HSE06 on r2SCAN geometries predicts that an O atom (bonded to 1 In, 1 Ga and 1 Zn; 2.42 Å from the defect) at interstitial H (charge +1; as a hydroxyl; nearest metals Ga at 2.6 Å, In at 2.6 Å, Zn at 2.6 Å, Zn at 2.9 Å and Ga at 3.2 Å) in amorphous-phase InGaZnO4 (remark: such values missed their lab check; a learned potential made the glass; includes a lasting rearrangement of the glass) has a ¹⁷O quadrupolar coupling constant C_Q of 5.63 MHz.
DFT (r2SCAN) predicts that an O atom (bonded to 1 In and 3 Zn; 3.22 Å from the defect) at interstitial H (charge -1; as a hydroxyl; nearest metals Zn at 2.5 Å, Zn at 2.5 Å, In at 2.5 Å, Zn at 2.6 Å and Zn at 2.8 Å) in amorphous indium-zinc oxide (1:2 In:Zn) (remark: such values missed their lab check; a learned potential made the glass; metals trap two of the electrons, and in HSE06 such forms are almost never as stable as charge +1) has a ¹⁷O quadrupolar coupling constant C_Q of -1.60 MHz and a quadrupolar asymmetry parameter ηQ of 0.81.
HSE06 on r2SCAN geometries predicts that an O atom (bonded to 1 In and 2 Zn; to 2 In and 2 Zn without the defect; 2.61 Å from the defect) at an O vacancy holding one H (charge -1; as H on metal; the missing O was bonded to 4 In; nearest metals In at 1.7 Å, In at 2.2 Å, In at 2.3 Å, In at 2.6 Å and In at 3.7 Å) in a-InGaZnO (In:Ga:Zn = 5:1:6) (remark: such values missed their lab check; a learned potential made the glass; it may ionize in a larger cell; metals trap two of the electrons, and in HSE06 such forms are almost never as stable as charge +1) has a ¹⁷O quadrupolar coupling constant C_Q of 4.88 MHz.
HSE06 on r2SCAN geometries predicts that an O atom (bonded to 2 Ga and 1 Zn; 3.08 Å from the defect) at an O vacancy (charge +2; the missing O was bonded to 2 Ga and 1 Zn; nearest metals Zn at 2.7 Å, Ga at 2.7 Å, Ga at 3.1 Å, Zn at 3.7 Å and Ga at 3.8 Å) in amorphous Ga-Zn oxide (Ga:Zn = 1:1) (remark: such values missed their lab check; a learned potential made the glass) has a ¹⁷O quadrupolar coupling constant C_Q of 4.56 MHz.
DFT (r2SCAN) gives an O atom (bonded to 1 Ga and 2 Zn; 3.86 Å from the defect) at an O vacancy (charge +2; the missing O was bonded to 3 In and 1 Zn; nearest metals In at 2.1 Å, Zn at 2.1 Å, In at 2.3 Å, In at 2.7 Å and In at 3.3 Å) in a-InGaZnO (In:Ga:Zn = 2:1:2) (remark: such values missed their lab check; a learned potential made the glass) a ¹⁷O quadrupolar coupling constant C_Q of 2.40 MHz and a quadrupolar asymmetry parameter ηQ of 0.47.
DFT (r2SCAN) predicts that an O atom (bonded to 3 Ga; 2.77 Å from the defect) (the lower in coupling of 2 such) at an O vacancy holding one H (charge +1; as H on metal; the missing O was bonded to 4 Ga; nearest metals Ga at 1.8 Å, Ga at 2.1 Å, Ga at 2.2 Å, Ga at 2.3 Å and Ga at 3.4 Å) in amorphous-phase Ga2O3 (remark: such values missed their lab check; a learned potential made the glass; the sign means little, as η is near 1) has a ¹⁷O quadrupolar coupling constant C_Q of -4.18 MHz and a quadrupolar asymmetry parameter ηQ of 0.99.
DFT (r2SCAN) gives an O atom (bonded to 1 In, 1 Ga and 1 Zn; 3.74 Å from the defect) at an O vacancy (charge +2; the missing O was bonded to 2 In, 1 Ga and 1 Zn; nearest metals Zn at 1.8 Å, Ga at 2.5 Å, In at 2.6 Å, In at 2.7 Å and Zn at 3.5 Å) in a-InGaZnO (In:Ga:Zn = 4:2:3) (remark: such values missed their lab check; a learned potential made the glass; the structure isn't a minimum in HSE06) a ¹⁷O quadrupolar coupling constant C_Q of 5.28 MHz and a quadrupolar asymmetry parameter ηQ of 0.37.
LAK on r2SCAN geometries predicts that an O atom (bonded to 1 In, 1 Ga and 1 Zn; 2.83 Å from the defect) at an O vacancy (charge +2; the missing O was bonded to 2 In, 1 Ga and 1 Zn; nearest metals In at 2.4 Å, In at 2.5 Å, Zn at 2.6 Å, Ga at 2.8 Å and Zn at 2.9 Å) in a-InGaZnO (In:Ga:Zn = 2:1:3) (remark: such values missed their lab check; a learned potential made the glass) has a ¹⁷O quadrupolar coupling constant C_Q of 4.63 MHz.
HSE06 on r2SCAN geometries predicts that an O atom (bonded to 2 In and 2 Zn; 3.60 Å from the defect) at interstitial H (charge +1; as a hydroxyl; nearest metals In at 2.5 Å, In at 2.7 Å, In at 2.7 Å, Zn at 2.8 Å and Zn at 2.9 Å) in amorphous indium-zinc oxide (1:1 In:Zn) (remark: such values missed their lab check; a learned potential made the glass; includes a lasting rearrangement of the glass) has a ¹⁷O quadrupolar coupling constant C_Q of 3.19 MHz.
DFT (r2SCAN) predicts that an O atom (bonded to 1 In and 2 Ga at 1.82 to 2.36 Å) in a-InGaZnO (In:Ga:Zn = 1:3:2) (quenched structure 4, no defects) (remark: such values missed their lab check; a learned potential made the glass; the sign means little, as η is near 1) has a ¹⁷O quadrupolar coupling constant C_Q of -4.74 MHz and a quadrupolar asymmetry parameter ηQ of 0.92.
HSE06 on r2SCAN geometries gives an O atom (bonded to 3 In; 1.58 Å from the defect) at interstitial H (charge +1; as a hydroxyl; nearest metals Ga at 2.4 Å, In at 2.6 Å, In at 2.9 Å, In at 2.9 Å and In at 3.1 Å) in a-InGaZnO (In:Ga:Zn = 3:2:1) (remark: such values missed their lab check; a learned potential made the glass; includes a lasting rearrangement of the glass) a ¹⁷O quadrupolar coupling constant C_Q of 2.98 MHz.
LAK on r2SCAN geometries predicts that an O atom (bonded to 2 In and 1 Ga; 2.54 Å from the defect) at interstitial H (charge -1; as H on metal; nearest metals Zn at 1.7 Å, Zn at 1.8 Å, Zn at 1.9 Å, In at 3.3 Å and In at 3.3 Å) in a-InGaZnO (In:Ga:Zn = 5:1:3) (remark: such values missed their lab check; a learned potential made the glass; usually not the lowest form at this charge) has a ¹⁷O quadrupolar coupling constant C_Q of 5.00 MHz.